Fe4SeS3, freestanding sheet by PBE (remark: doubtful) -> work function 4.60 eV